Calculated properties

1. amorphous Ta2O5 with 4.7 OH per nm², O atom (in C7H12NOZr; bonded to H and Zr; accepting an H bond from O) of the adsorbed product of the step O-Zr(C5H5)(NMe2)2* + H2O → O-Zr(C5H5)(NMe2)(OH)* + HNMe2 (earlier: ZrCp(NMe2)3 binds at O-H and loses NMe2 as HNMe2), coverage 0.79 per nm²: PBEsol ΔSCF on r2SCAN+rVV10 geometries (remark: not checked against measurements; one small patch, and a learned potential made the glass; the surface is metastable, as it has a lower form; the product may have lower forms) XPS chemical shift of O 1s vs. O bonded to 2 H in H<sub>2</sub>O(g) -3.37 eV
2. SiO<sub>2</sub>/Si(001) (model 3), O atom (bonded to 2 Si at 1.61 to 1.65 Å with an angle of 162°; 4.6 Å from the defect's centre; 0.6 Å into the amorphous SiO2 from the interface) at a Si vacancy with added H (charge +1; 3.1 Å into the Si from the interface) in a stack: HSE06 ΔSCF (remark: atoms' shifts narrowly missed their lab check; one small model of the interface; atoms move off their sites) O 1s chemical shift from the average binding energy in the bulk-like region of the amorphous SiO<sub>2</sub> in the absence of the defect 0.20 eV
3. rutile germanium dioxide (P4<sub>2</sub>/mnm, no. 136), As–Al complex (As<sub>Ge</sub>–Al<sub>Ge</sub>), charge 0, atom: O with 1 As at 1.80 Å, 1 Al at 1.91 Å and 1 Ge at 1.93 Å, 1.8 Å from the defect: r2SCAN ΔSCF (remark: such values missed their lab check) ΔE<sub>B</sub>(O 1s) relative to the perfect crystal 0.12 eV, O 1s initial-state CLS vs. defect-free bulk 0.03 eV, final-state contribution to the O 1s core-level shift relative to the perfect crystal 0.09 eV
4. a-In-Zn-O (cation ratio In:Zn = 1:5), O atom (neighbours Zn at 1.90 Å (which has 4 O), Zn at 1.96 Å (4 O), Zn at 1.98 Å (3 O), Zn at 2.01 Å (4 O); H at 2.27 Å; 2.27 Å from the defect) at interstitial H (charge -1; as H on metal; nearest metals Zn at 1.6 Å, Zn at 1.7 Å, Zn at 2.4 Å, Zn at 2.5 Å and In at 3.1 Å): HSE06 ΔSCF on r2SCAN geometries (remark: not checked against measurements; a learned potential made the glass; usually not the lowest form at this charge; without the cell's charged background, about 0.2 eV higher per unit of positive charge) O 1s core-level shift (CLS) from the mean O binding energy in the pristine film 0.12 eV
5. a-In-Zn-O (cation ratio In:Zn = 1:3), O atom (neighbours Zn at 1.95 Å (which has 4 O), Zn at 2.01 Å (4 O), Zn at 2.02 Å (4 O), In at 2.28 Å (6 O)), defect-free, quenched sample 5: LAK ΔSCF on r2SCAN geometries (remark: not checked against measurements; a learned potential made the glass) O 1s core-level shift (CLS) from the mean O binding energy in the pristine film -0.23 eV
6. amorphous Ga-Zn oxide (Ga:Zn = 2:1), O atom (neighbours Ga at 1.82 Å (which has 4 O), Zn at 1.92 Å (4 O), Zn at 1.94 Å (5 O); 2.74 Å from the defect) at interstitial H (charge -1; as H on metal; nearest metals Ga at 1.6 Å, Ga at 2.7 Å, Zn at 2.8 Å, Zn at 3.0 Å and Ga at 3.0 Å): HSE06 ΔSCF on r2SCAN geometries (remark: not checked against measurements; a learned potential made the glass; usually not the lowest form at this charge; includes a lasting rearrangement of the glass; without the cell's charged background, about 0.2 eV higher per unit of positive charge) O 1s core-level shift (CLS) from the mean O binding energy in the pristine film -0.92 eV
7. HfO<sub>2</sub>/SiO<sub>2</sub>/Si(001), added O atom (bonded to 2 Si at 1.61 Å with an angle of 166°; 6.5 Å into the Si from the Si/SiO2 interface at the channel's upper face) at interstitial O (charge 0; 6.5 Å into the Si from the Si/SiO2 interface at the channel's upper face) in a stack: r2SCAN ΔSCF on HSE06 geometries (remark: atoms' shifts narrowly missed their lab check; one small model of the interface; includes this model's interface dipole) O 1s core-level shift relative to the mean binding energy inside the defect-free amorphous SiO<sub>2</sub> on the channel's upper face -1.58 eV
8. α-alumina, Ge–Ca complex (Ge<sub>Al</sub>–Ca<sub>Al</sub>), charge 0, atom: O with 2 Al at 1.84 to 1.89 Å, 1 Ge at 1.92 Å and 1 Ca at 2.33 Å, 1.9 Å from the defect: HSE06 ΔSCF on r2SCAN geometries (remark: such values missed their lab check) ΔE<sub>B</sub>(O 1s) relative to the perfect crystal -0.13 eV
9. a-In-Ga-O (cation ratio In:Ga = 1:1), O atom (neighbours Ga at 1.88 Å (which has 4 O), Ga at 1.89 Å (5 O), Ga at 1.92 Å (4 O); 2.36 Å from the defect) at interstitial H (charge -1; as H on metal; nearest metals Ga at 1.7 Å, Ga at 2.0 Å, In at 3.1 Å, In at 3.1 Å and In at 3.3 Å): HSE06 ΔSCF on r2SCAN geometries (remark: not checked against measurements; a learned potential made the glass; usually not the lowest form at this charge; without the cell's charged background, about 0.2 eV higher per unit of positive charge) O 1s core-level shift (CLS) from the mean O binding energy in the pristine film 0.34 eV
10. a-In-Zn-O (cation ratio In:Zn = 1:2), O atom (neighbours Zn at 1.92 Å (which has 4 O), Zn at 2.13 Å (5 O), In at 2.19 Å (6 O), In at 2.24 Å (5 O)), defect-free, quenched sample 4: LAK ΔSCF on r2SCAN geometries (remark: not checked against measurements; a learned potential made the glass) O 1s core-level shift (CLS) from the mean O binding energy in the pristine film 0.06 eV
11. o-HfO<sub>2</sub>(100) on a-SiO<sub>2</sub>, O atom (bonded to 1 H at 0.96 Å, 1 Si at 1.67 Å and 1 Hf at 2.30 Å; bonded to the added H; 0.9 Å into the amorphous SiO2 from the interface) at interstitial H (charge +1; 1.4 Å into the amorphous SiO2 from the interface) in a stack: HSE06 ΔSCF (remark: atoms' shifts narrowly missed their lab check; one small model of the interface; includes this model's interface dipole) oxygen 1s binding-energy shift relative to the mean line inside defect-free orthorhombic HfO<sub>2</sub> 3.03 eV
12. a-In-Zn-O (cation ratio In:Zn = 1:1), O atom (of a hydroxyl; neighbours In at 2.07 Å (which has 5 O), In at 2.30 Å (6 O), In at 2.47 Å (6 O); H at 1.010 Å; 1.01 Å from the defect) at interstitial H (charge +1; as a hydroxyl; nearest metals In at 2.6 Å, Zn at 2.6 Å, In at 2.6 Å, In at 2.7 Å and In at 3.2 Å): LAK ΔSCF on r2SCAN geometries (remark: a learned potential made the glass; without the cell's charged background, about 0.2 eV higher per unit of positive charge) O 1s core-level shift (CLS) from the mean O binding energy in the pristine film 1.39 eV
13. amorphous In-Ga-Zn oxide (In:Ga:Zn = 3:2:1), O atom (of a hydroxyl; neighbours In at 2.20 Å (which has 6 O), In at 2.21 Å (5 O); H at 1.002 Å; 1.0 Å from the defect) at interstitial H (charge +1; as a hydroxyl; nearest metals In at 2.4 Å, In at 2.6 Å, Ga at 3.0 Å, In at 3.1 Å and In at 3.3 Å): LAK ΔSCF on r2SCAN geometries (remark: a learned potential made the glass; without the cell's charged background, about 0.2 eV higher per unit of positive charge) O 1s core-level shift (CLS) from the mean O binding energy in the pristine film 1.04 eV
14. monoclinic HfO2 (P21/c), La on Hf's site next to W on Hf's site, charge +1, atom: O with 1 W at 1.89 Å and 2 Hf at 2.21 to 2.24 Å, 1.9 Å from the defect: PBEsol ΔSCF on r2SCAN geometries (remark: such values missed their lab check) ΔE<sub>B</sub>(O 1s) relative to the same site in the perfect lattice 1.00 eV, O 1s XPS chemical shift vs. the mean of all oxygen sites in the defect-free crystal 0.76 eV
15. amorphous In-Ga oxide (In:Ga = 2:1), O atom (neighbours Ga at 1.84 Å (which has 4 O), Ga at 2.05 Å (5 O), In at 2.21 Å (6 O), In at 2.43 Å (6 O); 2.68 Å from the defect) at an O vacancy (charge 0; the missing O was bonded to 1 In and 2 Ga; nearest metals Ga at 1.5 Å, In at 2.1 Å, Ga at 2.1 Å, In at 3.0 Å and In at 3.5 Å): r2SCAN ΔSCF (remark: not checked against measurements; a learned potential made the glass) O 1s core-level shift (CLS) from the mean O binding energy in the pristine film 0.67 eV
16. nitrogen-containing SiO<sub>2</sub> on the ±(0001) surfaces of 4H-SiC, O atom (bonded to 2 Si at 1.64 to 1.65 Å with an angle of 133°; 1.5 Å from the defect's centre; 0.9 Å into the amorphous SiO2 from the interface at the Si face (0001) of 4H-SiC) at an O vacancy with added H (charge -1; 1.6 Å into the amorphous SiO2 from the interface at the Si face (0001) of 4H-SiC) in a stack: PBEsol ΔSCF on HSE06 geometries (remark: atoms' shifts narrowly missed their lab check; one small model of the interface; a lower structure may be missing) O 1s binding energy shift with respect to the same atom without the defect -0.59 eV, initial-state term of ΔE<sub>B</sub>(O 1s) relative to the same atom in the defect-free model -0.48 eV, ΔE<sub>B</sub>^final(O 1s), screening term only, vs. the same atom without the defect -0.11 eV